Within transition-state theory with Eckart tunneling on ωB97M-V//ωB97X-D3(BJ), the formation of Ru(OH)(SH)F4 from RuOF4 and H2S via gas-phase addition (remark: not checked against measurements; spin-contaminated; needs a change of spin, so may be far slower; another path, which needs no crossing of spins, may set the rate; a far lower saddle may exist; may be far slower at low pressure) is found to have a log10 of the rate constant in cm³ molecule⁻¹ s⁻¹ (100 °C, triplet path, high-pressure limit) of -25.1, a log10 of the rate constant in cm³ molecule⁻¹ s⁻¹ (200 °C, triplet path, high-pressure limit) of -22.6, a log10 of the rate constant in cm³ molecule⁻¹ s⁻¹ (300 °C, triplet path, high-pressure limit) of -20.9 and a log10 of the rate constant in cm³ molecule⁻¹ s⁻¹ (400 °C, triplet path, high-pressure limit) of -19.5.

the gas-phase dissociation Zr(vinyl)(NMe2)3 → Zr(NMe2)3 + C2H3 was studied in PBE0-D3(BJ)//ωB97X-D3(BJ) (remark: not checked against measurements), where its bond dissociation energy at 0 K equals 3.45 eV.

the gas-phase reaction of MoF5 with (CH3)3CNH2 to form Mo((CH3)3CNH)F4 by proton transfer and HF elimination was studied in transition-state theory with Eckart tunneling on PW6B95-D3(BJ)//ωB97X-D3(BJ) (remark: the same calculation in ωB97M-V missed its lab check on rates; overstated, as the saddle lies below the reactants), where its log10 of the rate constant in cm³ molecule⁻¹ s⁻¹ (100 °C, high-pressure limit) equals -14.1, its log10 of the rate constant in cm³ molecule⁻¹ s⁻¹ (200 °C, high-pressure limit) equals -14.4, its log10 of the rate constant in cm³ molecule⁻¹ s⁻¹ (300 °C, high-pressure limit) equals -14.6 and its log10 of the rate constant in cm³ molecule⁻¹ s⁻¹ (400 °C, high-pressure limit) equals -14.7.

An O atom (bonded to H and C, and to Ru of the surface; donating an H bond to O) of intact adsorbed 2,2,6,6-tetramethyl-3,5-heptanedione (enol) on bare Ru(0001) (coverage 0.63 per nm²) was studied in RPBE ΔSCF on r2SCAN+rVV10 geometries (remark: not checked against measurements), where its core-level O 1s binding-energy shift (relative to O bonded to H and C in gaseous Hthd, after adding the adsorbate-free surface's work function) equals -1.33 eV.

Within DFT (r2SCAN), mode I cleavage on (0001) in CSi in P6_3mc (wurtzite structure, cut between atomic planes 1.90 Å apart, with Si outermost on one side and C on the other) is found to have a traction (at a rigid opening of 0.15 Å) of 35.0 GPa, a traction (at a rigid opening of 0.3 Å) of 51.2 GPa, a traction (at a rigid opening of 0.45 Å) of 57.0 GPa, a traction (at a rigid opening of 0.53 Å) of 57.6 GPa, a traction (at a rigid opening of 0.6 Å) of 57.2 GPa and a traction (at a rigid opening of 0.8 Å) of 53.3 GPa.

the transition state in the aqueous oxidation of the Ge-H bond of GeH2(GeH3)-H (a cluster model of germanium) by H2SO5 (3 further explicit waters, etchant at 1 mol/L, its parts already together, one-step oxidation; at this point: Ge-O forms, H-O forms, Ge-H breaks, O-O breaks and H transfer) was studied in B3LYP-D4/C-PCM, where its Ge-H distance (bond to the leaving group) equals 1.630 Å, its magnitude of the imaginary frequency equals 784 cm-1, its Ge-O distance (forming bond) equals 3.019 Å and its angle between the forming bond and the bond to the leaving group equals 9 degrees.

The band of the up-and-down vibration of H bonded to three Mo (mixed with the in-plane vibration of H bonded to three Mo; one mode per cell) at the reacting site after the step AlHMe2 → AlMe2* + H* on clean Mo(110) (1.1 nm² cell) was studied in DFT-PBEsol (remark: not checked against measurements; the product may have lower forms), where its infrared intensity (per cell, field normal to the surface) equals 0.2 km/mol.

Ir on Pb's site in Pb2ZrTiO6 in R3m (on the 3a site with 9 O neighbours at a mean 2.77 Å) was studied in r2SCAN with HSE06 band edges (remark: a lower state may be missing; spin-orbit coupling matters here, and is left out; less sure for a partly filled d or f shell; a charge may not be stable; the host's gap is unsure), where its transition level above valence band (+2/+1) equals 1.33 eV, its transition level below conduction band (+2/+1) equals 2.55 eV, its transition level above valence band (+1/0) equals 1.48 eV and its transition level below conduction band (+1/0) equals 2.40 eV.

the MoSi2(10-11) surface reaction SiF2I2* → SiF2I* + I* (hexagonal crystal structure, Si-terminated slab) was studied in harmonic transition-state theory on RPBE//rev-vdW-DF2, where its log10 of the reaction probability per collision from the gas (300 °C) equals -11.9.

Within RPBE//r2SCAN+rVV10, the reaction O-H* + Ta(NtBu)(NMe2)3 → O-Ta(NtBu)(NMe2)2* + HNMe2 (first ligand exchange) on α-cristobalite SiO2(101) with 4.9 single silanols per nm² (1.63 nm² cell) (remark: not checked against measurements) is found to have an adsorption energy before reaction (negative if bound) of 0.23 eV, a reaction energy (from the separated reactants to the separated products) of -0.61 eV, a reaction energy (from the separated reactants to the separated products, at the best site found) of -0.57 eV, a reaction energy (from the separated reactants to the adsorbed products, before desorption) of -0.35 eV and a desorption energy of the gaseous product of -0.26 eV.

the short-circuited TiC(111)/wz-Ga0.67Sc0.33N(0001)/TiC(111) heterostructure with each electrode terminated by its C plane (8 cation planes thick, ordered alloy with zigzag chains of the rarer cation, rock-salt TiC strained to fit the film, single domain) was studied in r2SCAN+rVV10 (remark: not checked against measurements; the electrode is strained by up to 6.3%; an electrode reconstructed; an interface reacted), where its out-of-plane zero-field polarization of the structure in the film's middle (counted from the layered hexagonal structure) equals 116.5 μC/cm², its electric displacement field in the film's middle equals 117.1 μC/cm² and its out-of-plane strain in the film's middle (relative to the bulk at the same in-plane lattice) equals 0.1 %.

the gas-phase oxidative addition of SiH2Cl2 to Rh(CH2CHCH2)(CO) to form Rh(CH2CHCH2)(SiH2Cl)Cl(CO) was studied in PW6B95-D3(BJ)//ωB97X-D3(BJ) (remark: the same calculation in ωB97M-V missed its lab check on transition metals' reaction enthalpies; an atom bridges the metal and another atom in the product), where its reaction enthalpy at 298 K equals -101.6 kJ/mol.

An ordered monolayer of the carboxylic acid C13H23F3O2 (R-COOH → RCOO* + H*, R = 12,12,12-trifluorododecyl, H* on a surface anion) on clean wz-ZnO(10-10) surface was studied in optB88-vdW on rev-vdW-DF2 geometries (remark: this kind of calculation missed its lab check), where its packing density with the lowest energy per molecule (out of 2.39, 2.98 and 3.98) equals 2.98 molecules/nm².

Within hybrid DFT (HSE06), Ir on In's site in bixbyite In2O3 in Ia-3 (charge +1, spin 1/2, on the In site with 6 O at a mean 2.18 Å, about Ci symmetry, nucleus: Ir with 6 O at 2.00 to 2.06 Å, part of the defect and with the most spin) (remark: transition-metal guests' couplings missed their lab check; much of the isotropic part may be the PAW potential's error; the PAW potential made test molecules' isotropic parts too large; the orbital term is left out, and may be large; the isotropic part lacks core polarization; in a test radical the isotropic part was over 25% off the all-electron value) is found to have a principal ¹⁹³Ir hyperfine value (smallest in size) of -46.0 MHz, a principal ¹⁹³Ir hyperfine value (middle in size) of -52.3 MHz and a principal ¹⁹³Ir hyperfine value (largest in size) of -120 MHz.

CH3O adsorbed on the Ir(100) surface was studied in rev-vdW-DF2, where its shortest bond from adsorbate O to surface Ir equals 2.08 Å, its longest C-H bond length within the adsorbate equals 1.11 Å and its C-O bond length within the adsorbate equals 1.43 Å.

Within G0W0@ωB97X-D3(BJ)//ωB97X-D3(BJ), gaseous SrMe (name: methylstrontium) (remark: not checked against measurements) is found to have a binding energy of occupied level 1 (counted from the highest, with levels of like energy grouped) of 5.4 eV, a binding energy of occupied level 2 (counted from the highest, with levels of like energy grouped) of 7.6 eV, a binding energy of occupied level 3 (counted from the highest, with levels of like energy grouped) of 7.9 eV, a binding energy of occupied level 4 (counted from the highest, with levels of like energy grouped) of 12.0 eV and a binding energy of occupied level 5 (counted from the highest, with levels of like energy grouped) of 19.9 eV.

Within hybrid DFT (HSE06), a K_i center in MgSe8Zn7 in F-43m (an ordered alloy) is found to have a distance from the K atom to its nearest neighbour, Zn (charge +1) of 2.76 Å.

Within r2SCAN with a full core hole, an O atom (neighbours Ga at 1.84 Å (which has 4 O), Zn at 1.98 Å (4 O), Zn at 2.09 Å (4 O), Zn at 2.16 Å (4 O)) in amorphous In-Ga-Zn-O (In:Ga:Zn = 1:4:1) (defect-free, quenched sample 8, 1 eV broadening, energy scale calibrated to ZnO's measured peak) (remark: not checked against measurements; a learned potential made the glass) is found to have a peak cross-section of the O K-edge absorption (1st of 3 peaks) of 1.15 Mb, a peak cross-section of the O K-edge absorption (2nd of 3 peaks) of 0.94 Mb and a peak cross-section of the O K-edge absorption (3rd of 3 peaks) of 0.34 Mb.

Within rev-vdW-DF2, atomic Cl on the (110) facet of RhAl terminated by both Al and Rh, precovered with 7.9 CH per square nanometre (1.01 nm² cell) (remark: the surface itself rearranges; the search may have missed a lower arrangement of the layer) is found to have a net Bader charge on the adsorbate of -0.82 e, a work function change on adsorption of 0.74 eV and a highest harmonic wavenumber of the adsorbate of 299 cm-1.

An ordered monolayer of the carboxylic acid C9H18O2 (R-COOH → RCOO* + ½ H2, R = octyl) on clean TiC(100) was studied in rev-vdW-DF2 (remark: this kind of calculation missed its lab check), where its packing density with the lowest energy per molecule (out of 3.57, 4.29 and 5.36) equals 4.29 molecules/nm².

Within rev-vdW-DF2, CO2 adsorbed on Al/Ru-terminated RuAl(110) (remark: this method missed its lab check) is found to have an adsorption energy (negative if bound) of -0.64 eV and a formation energy (against H2O(g), CH4(g) and H2(g)) of 1.34 eV.

the short-circuited TiN(111)/wz-Al0.67Sc0.33N(0001)/TiN(111) heterostructure with each electrode terminated by its Ti plane (8 cation planes thick, ordered alloy with zigzag chains of the rarer cation, rock-salt TiN strained to fit the film, abrupt single-domain model, polarized from bottom to top, with one added H atom in the layer of cation plane 2 from the bottom, one per 55 Å², neutral cell, planes counted from the interface that the polarization points away from) was studied in r2SCAN+rVV10 (remark: not checked against measurements; the electrode is strained by up to 5.6%), where its density of states at the Fermi level in cation plane 1 equals 0.051 per eV per cation, its density of states at the Fermi level in cation plane 2 equals 0.011 per eV per cation, its density of states at the Fermi level in cation plane 3 equals 0.00075 per eV per cation, its density of states at the Fermi level in cation plane 4 equals 0.00010 per eV per cation, its density of states at the Fermi level in cation plane 5 equals 0.00018 per eV per cation and its density of states at the Fermi level in cation plane 6 equals 0.00089 per eV per cation.

Within HSE06 on r2SCAN geometries, an O atom (bonded to 1 In, 1 Ga and 1 Zn; 3.60 Å from the defect) at an O vacancy holding one H (charge +1; as H on metal; the missing O was bonded to 1 In and 2 Ga; nearest metals Ga at 1.6 Å, In at 2.5 Å, Ga at 2.8 Å, Ga at 2.8 Å and In at 3.2 Å) in amorphous In-Ga-Zn-O (In:Ga:Zn = 2:3:1) (remark: such values missed their lab check; a learned potential made the glass; includes a lasting rearrangement of the glass; the sign means little, as η is near 1) is found to have a quadrupole coupling C_Q of ¹⁷O of 4.91 MHz.

Within DFT (r2SCAN), an O atom (of a hydroxyl; neighbours In at 2.23 Å (which has 5 O), In at 2.23 Å (5 O), In at 2.27 Å (6 O); H at 0.988 Å; 0.99 Å from the defect) at interstitial H (charge +1; as a hydroxyl; nearest metals In at 2.6 Å, In at 2.8 Å, In at 2.9 Å, In at 2.9 Å and In at 3.1 Å) in amorphous In-Zn oxide (In:Zn = 5:1) (remark: such values missed their lab check; a learned potential made the glass) is found to have a quadrupole coupling C_Q of ¹⁷O of -5.35 MHz and a field-gradient asymmetry η of 0.17.

Hf on Mg's site in MgZnSe2 in P-4m2 (an ordered alloy) was studied in DD-RSH-CAM, where its zero phonon line (hole capture at charge +1) equals 2.31 eV, its relaxation energy (hole capture at charge +1) equals 0.36 eV, its mean phonon energy (hole capture at charge +1) equals 27 meV, its lower bound on the Huang Rhys factor (hole capture at charge +1) equals 13.4, its classical barrier to nonradiative capture (hole capture at charge +1) equals 2.63 eV and its emission peak if radiative (hole capture at charge +1) equals 1.95 eV.

Within RPBE-D3//r2SCAN+rVV10, Mo(CO)6/h-BN (freestanding monolayer) (coverage 0.74 per nm², intact) (remark: not checked against measurements) is found to have an adsorption energy (negative if bound) of -0.35 eV.

antipolar Pbca-Hf0.5Zr0.5O2 with 3.12% of the host cations replaced by beryllium and 1.56% of the oxygen sites left vacant to compensate (clamped to the polar phase's (111) plane at -2% biaxial strain, in its own lowest orientation, one quasi-random Zr16Hf15BeO63 cell) was studied in r2SCAN+rVV10, where its volume per cation site equals 32.71 Å³ and its mean in-plane stress (positive if tensile) equals -6.0 GPa.

Within rev-vdW-DF2, the reaction Ni(dmap)2(g) + Si2H6(g) → NiSi2(s) + Hdmap(g) + CH3N(CH3)CH2C(CH3)O(g) + 3 H2(g) (Hdmap: 1-dimethylamino-2-propanol, dmap: 1-dimethylamino-2-propoxide) (remark: this method missed its lab check, putting depositions too far uphill) is found to have an electronic reaction energy of -1.43 eV, a reaction free energy with each gas at 1 bar (200 °C) of -3.69 eV, a reaction free energy with each gas at 1 bar (300 °C) of -4.12 eV and a reaction free energy with each gas at 1 bar (400 °C) of -4.55 eV.

Within DD-r2SCAN, the (Cd_Ga–O_P) defect complex in zincblende GaP in F-43m (in its lowest form at each charge) (remark: not checked against measurements) is found to have a lowest principal value of the elastic dipole (positive if it expands the crystal) (charge -2, Fermi level at the valence band top) of -8.2 eV, a middle principal value of the elastic dipole (positive if it expands the crystal) (charge -2, Fermi level at the valence band top) of -5.6 eV and a highest principal value of the elastic dipole (positive if it expands the crystal) (charge -2, Fermi level at the valence band top) of 6.0 eV.

(Nd, Al) co-substituted perovskite CaTiO3 (1 Nd on Ca sites and 1 Al on Ti sites per 8 formula units) (one quasi-random cell, stress-free, space group P1, pseudocubic axes a ≤ b ≤ c) was studied in r2SCAN+rVV10 (remark: not checked against measurements; the perovskite cell's tilts and polarity may come from its cation order; includes local shifts around the defects), where its mean polar displacement of Ti along a equals 0.002 Å, its mean polar displacement of Ti along b equals 0.001 Å and its mean polar displacement of Ti along c equals 0.024 Å.

Within PBEsol + harmonic transition-state theory on rescaled r2SCAN geometries and vibrations, diffusion of interstitial C in Au in Fm-3m (under 1 bar each of CH4 and H2, as if the solution stayed dilute and no compound formed) (remark: the same calculation in r2SCAN missed its lab check on diffusivities) is found to have a log10 of the permeability in atoms/(m s) (100 °C) of -47.5, a log10 of the permeability in atoms/(m s) (400 °C) of -13.8 and a log10 of the permeability in atoms/(m s) (800 °C) of 2.1.

S_As at the As core of the 90° Shockley partial dislocation in AlAs in F-43m (Burgers vector 1/6⟨112⟩, line along ⟨110⟩, glide plane (111), core structure: glide set, with the double-period reconstruction, one defect per 16.1 Å of line) was studied in HSE06 on r2SCAN geometries (remark: not checked against measurements; includes the potential of a charged line, which depends on the cell), where its transition level above the bulk valence band (-1/-3, at the core) equals 1.16 eV.